Relaxed structures from a DFT study of Zr on Si's site next to a vacancy of O in SiO2 (P3221)

They can include metastable forms and reference structures, such as a clean host or a free molecule. Learned potentials proposed many of the starting structures, and made any amorphous part.

A periodic cell (O95Si47Zr), relaxed in HSE06:
143
Lattice="-12.4556 4.3147 0 -2.4911 -12.9442 0 7.4733 4.3147 10.9336" pbc="T T T"
Si -6.157 -10.667 0.006
Si -8.634 -6.352 0.004
Si -3.72 -6.313 0
Si -1.21 -2.062 0.018
Zr -13.425 -6.193 0.131
O -4.74 -10.391 0.724
O -7.212 -6.072 0.709
O -2.274 -6.107 0.688
O -9.777 -1.81 0.73
O -4.757 -1.837 0.712
O -7.229 2.437 0.679
O -12.24 2.529 0.709
O -9.706 -6.792 1.115
O -4.744 -6.81 1.142
O -12.258 -2.611 1.091
O -7.266 -2.492 1.103
O -2.267 -2.528 1.146
O -9.748 1.8 1.093
O -4.726 1.799 1.122
O -2.297 -11.099 1.366
Si -6.175 -6.561 1.841
Si -1.218 -6.612 1.799
Si -11.189 -6.505 1.76
Si -3.702 -2.294 1.842
Si -8.678 -2.244 1.832
Si -6.161 2.032 1.812
Si -11.163 2.063 1.814
Si -3.781 -10.854 1.935
O -1.731 -7.999 2.466
O -11.608 -7.927 2.491
O -6.676 -7.935 2.511
O -4.18 -3.663 2.544
O -9.128 -3.61 2.547
O 0.808 -3.62 2.518
O -6.618 0.67 2.537
O -1.83 0.719 2.562
O -1.025 -5.473 2.928
O -8.535 -1.078 2.939
O 1.433 -1.082 2.91
O -6.061 3.21 2.906
O -3.694 -9.689 3.05
O -10.985 -5.423 2.981
O -6.054 -5.433 2.99
O -3.602 -1.156 2.983
Si -7.607 -8.646 3.621
Si -0.103 -4.348 3.634
Si -7.58 0.01 3.649
Si -10.078 4.349 3.593
Si -2.654 -8.615 3.654
Si -10.041 -4.325 3.67
Si -5.124 -4.315 3.681
Si -2.677 -0.046 3.691
O -3.509 -7.436 4.323
O -8.506 1.137 4.332
O 1.436 1.146 4.286
O -8.538 -7.561 4.357
O -1.05 -3.265 4.359
O -10.956 -3.224 4.409
O -6.054 -3.192 4.365
O -3.613 1.008 4.464
O 0.852 -5.025 4.742
O -1.647 -0.73 4.724
O -4.162 3.58 4.706
O -9.192 3.653 4.743
O -1.705 -9.304 4.76
O -9.077 -5.013 4.765
O -4.205 -4.974 4.832
O -6.66 -0.68 4.78
Si -1.151 -2.078 5.449
Si -8.654 2.31 5.431
Si 1.288 2.262 5.434
Si -8.655 -6.397 5.464
Si 1.329 -6.366 5.498
Si -3.679 -6.344 5.492
Si -6.169 -2.039 5.488
Si -3.698 2.252 5.484
O 0.279 -1.813 6.141
O -7.216 2.661 6.074
O -7.229 -6.179 6.176
O -2.265 -6.069 6.207
O -4.733 -1.794 6.188
O -2.265 2.534 6.164
O 2.696 2.527 6.169
O -9.734 -1.75 6.254
O 0.214 1.751 6.526
O -4.736 -6.91 6.573
O 0.227 -6.824 6.583
O -7.23 -2.479 6.619
O -2.213 -2.49 6.586
O 2.777 -2.494 6.582
O -4.762 1.873 6.633
O -7.257 6.122 6.57
Si -6.226 2.148 7.235
Si -6.159 -6.648 7.281
Si -1.186 -6.554 7.303
Si -3.65 -2.297 7.274
Si -8.643 -2.223 7.347
Si 1.342 -2.25 7.277
Si -1.193 2.026 7.256
Si 3.78 2.083 7.278
O -6.827 0.781 7.824
O -4.083 -3.726 7.88
O -1.724 0.658 7.929
O -1.69 -7.919 7.994
O 3.346 -7.918 8.034
O 0.852 -3.611 7.988
O 3.307 0.73 8.014
O -4.169 4.95 8.007
O -5.999 -5.485 8.382
O -1.026 -5.404 8.42
O 1.457 -1.089 8.392
O -1.007 3.148 8.399
O -6.123 3.24 8.416
O 3.923 3.258 8.375
O 3.965 -5.415 8.502
O -3.546 -1.192 8.464
Si -5.003 -4.4 9.022
Si 2.376 -8.615 9.117
Si -0.085 -4.295 9.112
Si -2.595 -0.037 9.091
Si 2.358 0.034 9.115
Si -7.649 0.16 9.061
Si -5.132 4.295 9.124
Si -0.107 4.284 9.1
O -5.853 -3.238 9.729
O 3.807 -3.084 9.736
O 1.45 -7.504 9.82
O -1.019 -3.192 9.818
O -3.542 1.046 9.82
O 1.384 1.123 9.79
O -1.097 5.327 9.821
O -6.041 5.414 9.836
O -4.073 -5.079 10.146
O 0.843 -4.986 10.235
O -1.621 -0.679 10.197
O -6.587 -0.284 10.191
O -4.218 3.559 10.228
O 0.855 3.639 10.222
O 5.767 3.608 10.243
O 3.269 -0.606 10.285
Si -3.705 2.207 10.932
Si 1.291 2.261 10.929
Si -1.181 6.511 10.911

A periodic cell (O95Si47Zr, charge -1, net moment 1 μB), relaxed in HSE06:
143
Lattice="-12.4556 4.3147 0 -2.4911 -12.9442 0 7.4733 4.3147 10.9336" pbc="T T T"
Si -6.137 -10.666 0.019
Si -8.65 -6.358 0.039
Si -1.214 -2.064 0.025
Si -6.189 -2.043 0.002
Zr -13.397 -6.171 0.165
O -4.723 -10.414 0.738
O -7.19 -6.071 0.681
O -2.268 -6.079 0.688
O -9.773 -1.794 0.732
O -4.767 -1.83 0.727
O -12.245 2.505 0.717
O -7.238 2.468 0.676
O -4.73 -6.81 1.136
O -12.248 -2.589 1.099
O -7.271 -2.496 1.104
O -9.744 1.795 1.109
O -4.734 1.813 1.116
O -9.666 -6.752 1.201
O -2.278 -2.52 1.153
O -2.285 -11.247 1.416
Si -11.237 -6.458 1.722
Si -6.169 -6.565 1.821
Si -1.217 -6.607 1.793
Si -8.683 -2.241 1.836
Si -11.162 2.062 1.825
Si -6.169 2.053 1.803
Si -3.739 -10.913 1.933
Si -3.712 -2.299 1.854
O -1.745 -7.987 2.45
O -11.625 -7.918 2.463
O -6.673 -7.939 2.492
O -4.182 -3.68 2.541
O 0.816 -3.627 2.528
O -6.629 0.686 2.523
O -9.132 -3.603 2.551
O -1.896 0.708 2.581
O -1.024 -5.477 2.935
O -8.533 -1.07 2.938
O 1.421 -1.089 2.923
O -6.062 3.217 2.912
O -3.672 -9.722 3.042
O -10.955 -5.453 3.038
O -6.054 -5.446 2.981
O -3.632 -1.182 3.014
Si -7.597 -8.64 3.613
Si -2.645 -8.636 3.634
Si -0.098 -4.355 3.639
Si -7.573 0.016 3.645
Si -10.082 4.368 3.564
Si -10.026 -4.339 3.682
Si -5.124 -4.335 3.68
Si -2.712 -0.06 3.716
O -3.503 -7.461 4.318
O 1.429 1.131 4.31
O -8.511 -7.556 4.367
O -1.047 -3.27 4.361
O -10.919 -3.221 4.437
O -6.053 -3.21 4.361
O -8.49 1.134 4.351
O -3.648 0.984 4.506
O -1.68 -9.296 4.746
O -1.682 -0.748 4.749
O -4.141 3.576 4.684
O -9.189 3.659 4.712
O -9.026 -4.99 4.777
O -4.209 -5.003 4.828
O 0.855 -5.028 4.752
O -6.638 -0.69 4.751
Si -8.659 2.331 5.423
Si 1.3 2.271 5.43
Si -8.63 -6.385 5.465
Si -3.678 -6.374 5.489
Si 1.343 -6.363 5.515
Si -1.174 -2.096 5.463
Si -6.167 -2.048 5.478
Si -3.704 2.256 5.492
O -7.229 2.708 6.072
O -7.205 -6.18 6.182
O -2.27 -6.082 6.211
O -4.734 -1.812 6.176
O 0.25 -1.814 6.161
O -2.269 2.527 6.171
O 2.707 2.533 6.171
O -9.739 -1.721 6.294
O 0.223 1.792 6.538
O -4.732 -6.955 6.563
O 0.226 -6.824 6.586
O -7.244 -2.472 6.595
O -2.235 -2.546 6.586
O 2.759 -2.469 6.567
O -4.777 1.919 6.643
O -7.242 6.138 6.568
Si -6.25 2.168 7.232
Si -6.144 -6.668 7.289
Si -1.182 -6.546 7.309
Si -3.667 -2.307 7.286
Si 1.334 -2.233 7.282
Si -1.186 2.048 7.268
Si 3.794 2.094 7.276
Si -8.63 -2.208 7.37
O -6.869 0.793 7.767
O -4.122 -3.703 7.93
O -1.676 -7.906 8.016
O 3.346 -7.909 8.036
O 0.853 -3.583 8.018
O -1.684 0.68 7.959
O 3.327 0.742 8.019
O -4.189 4.926 7.992
O -5.966 -5.534 8.397
O -1.014 -5.389 8.416
O -3.528 -1.146 8.407
O 1.458 -1.058 8.381
O -6.15 3.236 8.438
O -1.019 3.187 8.399
O 3.931 3.268 8.374
O 3.997 -5.411 8.526
Si 2.385 -8.608 9.122
Si -5.085 -4.354 9.07
Si -0.082 -4.286 9.134
Si -2.583 -0.032 9.095
Si 2.367 0.049 9.114
Si -7.598 0.167 9.069
Si -5.144 4.291 9.126
Si -0.116 4.314 9.114
O -6.054 -3.267 9.678
O 3.83 -3.075 9.726
O 1.45 -7.506 9.83
O -3.519 1.065 9.817
O 1.398 1.147 9.786
O -6.05 5.413 9.84
O -1.096 5.372 9.822
O -1.031 -3.214 9.86
O -4.131 -5.037 10.189
O 0.864 -4.988 10.236
O -1.619 -0.695 10.194
O -6.497 -0.205 10.153
O -4.219 3.565 10.228
O 5.762 3.602 10.248
O 0.832 3.651 10.24
O 3.267 -0.603 10.285
Si 3.767 -1.998 10.924
Si -3.701 2.214 10.932
Si -1.201 6.556 10.919

A periodic cell (O95Si47Zr), relaxed in DD-r2SCAN (41.7% exact exchange):
143
Lattice="-12.2604 4.2471 0 -2.4521 -12.7414 0 7.3562 4.2471 10.7833" pbc="T T T"
Si -6.049 -10.477 0.007
Si -8.485 -6.233 0.006
Si -1.174 -2.006 0.012
Zr -13.197 -6.067 0.11
O -2.202 -5.998 0.642
O -7.071 2.421 0.63
O -4.621 -10.232 0.68
O -7.051 -5.979 0.66
O -9.575 -1.778 0.682
O -4.638 -1.795 0.661
O -11.997 2.482 0.66
O -9.503 -6.692 1.143
O -12.025 -2.564 1.104
O -7.102 -2.462 1.127
O -9.542 1.76 1.122
O -4.611 1.772 1.142
O -4.625 -6.713 1.154
O -2.187 -2.488 1.156
O -2.216 -10.948 1.365
Si -10.991 -6.429 1.745
Si -6.063 -6.484 1.812
Si -1.192 -6.524 1.767
Si -3.631 -2.276 1.809
Si -8.528 -2.237 1.807
Si -10.972 2.002 1.791
Si -6.057 1.984 1.785
Si -3.7 -10.719 1.896
O -6.591 -7.854 2.438
O -1.722 -7.911 2.388
O -11.445 -7.847 2.423
O 0.775 -3.609 2.45
O -9.009 -3.605 2.468
O -4.137 -3.643 2.465
O -6.551 0.621 2.453
O -1.81 0.656 2.481
O -1.041 -5.423 2.922
O -8.424 -1.111 2.942
O 1.387 -1.108 2.908
O -5.99 3.119 2.909
O -3.646 -9.585 3.029
O -10.832 -5.387 2.988
O -5.978 -5.389 2.977
O -3.568 -1.177 2.973
Si -9.944 4.277 3.546
Si -7.516 -8.505 3.573
Si -2.63 -8.486 3.592
Si -9.908 -4.257 3.621
Si -5.061 -4.252 3.624
Si -0.134 -4.278 3.585
Si -7.485 0.005 3.597
Si -2.662 -0.041 3.634
O -8.433 -7.39 4.25
O -3.476 -7.294 4.218
O -8.395 1.147 4.245
O 1.391 1.158 4.201
O -1.065 -3.164 4.256
O -10.809 -3.125 4.3
O -5.973 -3.113 4.274
O -3.584 1.051 4.341
O -1.685 -9.12 4.716
O -8.957 -4.882 4.747
O 0.801 -4.902 4.723
O -1.658 -0.67 4.709
O -6.558 -0.632 4.736
O -9.062 3.633 4.712
O -4.123 3.583 4.692
O -4.144 -4.866 4.784
Si -8.501 -6.27 5.388
Si -3.598 -6.232 5.404
Si 1.323 -6.241 5.42
Si -6.05 -1.987 5.41
Si -1.124 -2.019 5.375
Si -3.629 2.244 5.405
Si -8.503 2.292 5.359
Si 1.29 2.251 5.36
O -7.058 -6.081 6.042
O 0.318 -1.778 6.017
O -2.185 2.49 6.042
O 2.712 2.492 6.045
O -7.057 2.619 5.96
O -2.17 -5.983 6.071
O -4.608 -1.767 6.072
O -9.529 -1.712 6.123
O -4.605 -6.807 6.509
O 0.282 -6.726 6.536
O -2.128 -2.459 6.539
O 2.776 -2.45 6.528
O 0.264 1.74 6.479
O -7.085 6.023 6.522
O -7.068 -2.437 6.559
O -4.643 1.831 6.571
Si -6.112 2.088 7.134
Si -6.041 -6.57 7.17
Si -1.148 -6.478 7.199
Si -3.574 -2.286 7.181
Si -8.491 -2.201 7.243
Si 1.33 -2.231 7.176
Si -1.159 1.981 7.159
Si 3.742 2.027 7.179
O -6.737 0.729 7.679
O -1.677 -7.84 7.846
O -4.028 -3.708 7.751
O 0.816 -3.59 7.843
O -1.703 0.612 7.791
O -4.123 4.828 7.848
O 3.27 -7.823 7.884
O 3.238 0.675 7.864
O -5.919 -5.445 8.297
O -1.035 -5.358 8.335
O 1.4 -1.101 8.31
O -6.044 3.145 8.333
O -1.029 3.075 8.32
O 3.843 3.165 8.301
O 3.88 -5.355 8.415
O -3.507 -1.207 8.383
Si -4.964 -4.323 8.898
Si -7.556 0.167 8.93
Si 2.318 -8.476 8.991
Si -0.111 -4.227 8.985
Si -2.573 -0.031 8.966
Si 2.292 0.038 8.986
Si -5.073 4.23 8.991
Si -0.138 4.228 8.974
O -5.822 -3.136 9.515
O -1.033 -3.105 9.646
O 3.72 -2.988 9.56
O -3.51 1.073 9.644
O 1.342 1.158 9.613
O -1.101 5.316 9.635
O 1.4 -7.348 9.65
O -5.969 5.373 9.653
O -4.065 -4.933 10.072
O 0.807 -4.867 10.129
O -1.621 -0.627 10.1
O -6.508 -0.218 10.075
O -4.165 3.553 10.121
O 0.798 3.63 10.126
O 5.666 3.6 10.137
O 3.186 -0.555 10.177
Si 3.703 -1.943 10.778
Si -3.633 2.2 10.778
Si 1.281 2.255 10.778
Si -1.154 6.448 10.765

A periodic cell (O95Si47Zr, charge -1, net moment 1 μB), relaxed in DD-r2SCAN (41.7% exact exchange):
143
Lattice="-12.2604 4.2471 0 -2.4521 -12.7414 0 7.3562 4.2471 10.7833" pbc="T T T"
Si -6.024 -10.476 0.017
Si -8.506 -6.239 0.03
Si -1.18 -2.01 0.019
Zr -13.188 -6.035 0.163
O -7.045 -5.976 0.641
O -2.202 -5.974 0.644
O -7.082 2.45 0.622
O -4.598 -10.263 0.696
O -9.579 -1.766 0.684
O -4.649 -1.797 0.674
O -12.003 2.453 0.666
O -4.622 -6.716 1.136
O -12.021 -2.558 1.101
O -7.112 -2.466 1.119
O -9.54 1.755 1.132
O -4.619 1.787 1.131
O -9.485 -6.663 1.2
O -2.199 -2.486 1.164
O -2.207 -11.119 1.431
Si -11.037 -6.38 1.714
Si -6.063 -6.493 1.788
Si -1.193 -6.531 1.756
Si -3.644 -2.291 1.819
Si -8.536 -2.235 1.805
Si -10.971 1.998 1.798
Si -6.066 2.002 1.769
Si -3.663 -10.79 1.903
O -6.592 -7.865 2.412
O -1.744 -7.912 2.363
O -11.463 -7.836 2.394
O -6.56 0.633 2.43
O -4.139 -3.671 2.456
O -9.012 -3.6 2.468
O 0.785 -3.621 2.457
O -1.887 0.633 2.5
O -1.031 -5.441 2.925
O -8.422 -1.105 2.936
O 1.378 -1.118 2.917
O -5.993 3.121 2.909
O -3.627 -9.628 3.027
O -5.979 -5.412 2.969
O -3.605 -1.214 3.004
O -10.785 -5.429 3.053
Si -9.949 4.293 3.513
Si -7.507 -8.505 3.56
Si -2.626 -8.513 3.572
Si -9.883 -4.275 3.636
Si -5.061 -4.279 3.619
Si -0.125 -4.296 3.586
Si -7.475 0.008 3.585
Si -2.703 -0.07 3.661
O -3.473 -7.325 4.218
O 1.386 1.143 4.223
O -8.403 -7.39 4.258
O -1.062 -3.186 4.255
O -10.769 -3.133 4.327
O -5.973 -3.137 4.262
O -8.373 1.146 4.254
O -3.622 1.013 4.387
O -1.657 -9.113 4.697
O 0.811 -4.913 4.727
O -1.693 -0.704 4.728
O -6.533 -0.645 4.699
O -9.057 3.641 4.676
O -4.1 3.57 4.661
O -8.892 -4.861 4.755
O -4.147 -4.899 4.779
Si -8.502 2.315 5.343
Si -8.47 -6.261 5.387
Si -3.595 -6.263 5.403
Si 1.342 -6.245 5.437
Si -1.146 -2.052 5.384
Si -6.045 -2 5.39
Si -3.632 2.242 5.409
Si 1.306 2.26 5.352
O -7.061 2.673 5.946
O -7.027 -6.09 6.045
O -4.601 -1.79 6.045
O 0.292 -1.791 6.028
O -2.184 2.479 6.041
O 2.727 2.501 6.042
O -2.169 -5.995 6.072
O -9.527 -1.692 6.161
O -4.595 -6.844 6.511
O 0.286 -6.731 6.538
O -2.147 -2.526 6.535
O -7.072 -2.433 6.531
O 2.766 -2.425 6.505
O 0.278 1.782 6.488
O -7.067 6.04 6.517
O -4.653 1.879 6.583
Si -6.133 2.115 7.122
Si -6.024 -6.586 7.184
Si -1.14 -6.473 7.203
Si -3.591 -2.299 7.184
Si 1.329 -2.219 7.173
Si -1.149 2 7.164
Si 3.759 2.04 7.173
Si -8.469 -2.19 7.265
O -6.785 0.751 7.606
O -4.079 -3.683 7.797
O -1.659 0.63 7.809
O -4.137 4.81 7.842
O -1.667 -7.829 7.863
O 3.281 -7.817 7.889
O 0.827 -3.569 7.865
O 3.257 0.688 7.863
O -5.903 -5.481 8.312
O -1.015 -5.348 8.332
O -3.488 -1.161 8.315
O 1.404 -1.075 8.291
O -6.071 3.148 8.344
O -1.039 3.108 8.315
O 3.855 3.176 8.296
O 3.919 -5.35 8.433
Si -5.052 -4.274 8.945
Si -7.498 0.177 8.925
Si 2.331 -8.468 8.996
Si -0.099 -4.221 9.002
Si -2.561 -0.026 8.959
Si 2.303 0.05 8.979
Si -5.087 4.228 8.993
Si -0.144 4.251 8.984
O -6.009 -3.165 9.488
O 3.745 -2.986 9.547
O -3.482 1.096 9.628
O 1.355 1.173 9.606
O -1.1 5.345 9.639
O 1.407 -7.347 9.655
O -1.036 -3.124 9.676
O -5.982 5.372 9.654
O -6.397 -0.13 10.008
O -4.12 -4.907 10.096
O 0.837 -4.866 10.13
O -1.622 -0.641 10.09
O -4.176 3.556 10.122
O 0.785 3.635 10.134
O 5.658 3.593 10.146
O 3.188 -0.556 10.169
Si 3.713 -1.947 10.763
Si -3.634 2.202 10.772
Si 1.274 2.259 10.779
Si -1.176 6.486 10.766

A periodic cell (O95Si47Zr, charge -1, net moment 1 μB), relaxed in r2SCAN:
143
Lattice="-12.2978 4.2601 0 -2.4596 -12.7802 0 7.3787 4.2601 10.8319" pbc="T T T"
Si -6.039 -10.496 0.017
Si -8.535 -6.247 0.03
Si -1.173 -2.005 0.018
Zr -13.222 -6.064 0.157
O -7.045 -5.989 0.616
O -2.185 -5.979 0.634
O -12.008 2.47 0.646
O -7.077 2.473 0.605
O -4.587 -10.282 0.676
O -9.575 -1.759 0.663
O -4.631 -1.786 0.652
O -12.029 -2.568 1.127
O -4.614 -6.751 1.161
O -9.495 -6.686 1.23
O -7.1 -2.484 1.151
O -2.175 -2.504 1.191
O -9.538 1.746 1.165
O -4.608 1.786 1.163
O -2.192 -11.178 1.439
Si -11.079 -6.401 1.716
Si -1.188 -6.558 1.767
Si -6.081 -6.523 1.792
Si -8.552 -2.254 1.814
Si -3.646 -2.306 1.824
Si -10.996 1.992 1.81
Si -6.08 2.002 1.781
Si -3.667 -10.838 1.902
O -1.747 -7.963 2.355
O -11.507 -7.888 2.378
O -6.619 -7.916 2.402
O -4.155 -3.709 2.441
O -11.515 0.599 2.448
O -6.586 0.609 2.42
O -9.043 -3.641 2.455
O -1.894 0.602 2.477
O -1.055 -5.476 2.968
O -6.022 -5.443 2.997
O -3.637 -1.235 3.037
O -8.469 -1.127 2.973
O 1.362 -1.142 2.96
O -6.035 3.114 2.95
O -3.647 -9.682 3.054
O -10.838 -5.467 3.096
Si -9.989 4.306 3.53
Si -7.545 -8.526 3.579
Si -2.64 -8.543 3.587
Si -5.088 -4.293 3.629
Si -0.14 -4.305 3.607
Si -7.51 0.009 3.602
Si -9.928 -4.286 3.652
Si -2.723 -0.066 3.671
O -3.508 -7.338 4.21
O -1.094 -3.172 4.25
O 1.368 1.16 4.226
O -8.454 -7.387 4.257
O -10.826 -3.114 4.314
O -6.012 -3.131 4.256
O -8.423 1.166 4.253
O -3.656 1.045 4.37
O -1.664 -9.114 4.743
O -6.557 -0.619 4.743
O -4.117 3.618 4.71
O -9.081 3.683 4.72
O -4.162 -4.891 4.813
O 0.803 -4.892 4.781
O -8.928 -4.839 4.804
O -1.707 -0.671 4.773
Si -8.491 -6.263 5.413
Si -3.6 -6.277 5.421
Si -6.058 -1.999 5.412
Si -1.149 -2.042 5.408
Si -8.522 2.332 5.369
Si -3.637 2.262 5.43
Si 1.319 2.276 5.38
Si 1.351 -6.251 5.461
O -7.02 -6.091 6.047
O -4.59 -1.787 6.049
O 0.314 -1.781 6.031
O -2.163 2.495 6.042
O -7.058 2.682 5.962
O -2.148 -6.008 6.071
O 2.766 2.521 6.051
O -9.529 -1.684 6.166
O 0.309 1.78 6.545
O -4.582 -6.874 6.558
O 0.314 -6.765 6.591
O -7.067 -2.46 6.58
O -2.13 -2.541 6.589
O 2.795 -2.44 6.555
O -4.638 1.867 6.633
O -7.058 6.052 6.576
Si -6.036 -6.613 7.213
Si -1.139 -6.505 7.233
Si -3.598 -2.312 7.219
Si 1.332 -2.234 7.204
Si -1.147 1.996 7.196
Si 3.779 2.035 7.21
Si -6.14 2.104 7.159
Si -8.488 -2.21 7.297
O -6.797 0.719 7.628
O -4.098 -3.717 7.817
O -1.669 0.603 7.819
O -1.678 -7.884 7.872
O -9.015 -3.609 7.902
O 0.819 -3.609 7.875
O 3.263 0.657 7.874
O -4.155 4.799 7.85
O -5.943 -5.516 8.374
O -1.046 -5.384 8.39
O -3.527 -1.174 8.373
O 1.38 -1.096 8.35
O -6.102 3.135 8.405
O -1.07 3.101 8.375
O 3.844 3.163 8.366
O 3.917 -5.387 8.493
Si 2.326 -8.494 9.04
Si -5.08 -4.288 8.988
Si -0.118 -4.233 9.041
Si -2.583 -0.021 8.999
Si 2.299 0.046 9.018
Si -7.522 0.168 8.97
Si -5.11 4.244 9.031
Si -0.157 4.263 9.024
O -6.06 -3.163 9.512
O 3.744 -2.992 9.58
O -3.515 1.128 9.643
O 1.342 1.19 9.632
O 1.387 -7.351 9.678
O -1.071 -3.115 9.694
O -6.021 5.41 9.672
O -1.122 5.379 9.663
O -6.41 -0.123 10.071
O -4.143 -4.897 10.168
O 0.829 -4.852 10.196
O -1.633 -0.609 10.157
O 3.197 -0.54 10.23
O -4.187 3.605 10.193
O 5.676 3.636 10.219
O 0.784 3.671 10.199
Si 3.732 -1.949 10.814
Si -3.635 2.227 10.819
Si 1.288 2.276 10.828
Si -1.173 6.515 10.819
